Computed values

crystal, space group, case, method, density of states within about 0.4 eV of the Fermi energy [states/eV per atom]
PtCa₂SrBa, "P2/m, #10", -, vdW-DF-C09, 0.703
RuH, Fm-3m, "Ti substituting for Ru, 1 in 16", HSE06 hybrid DFT, 0.427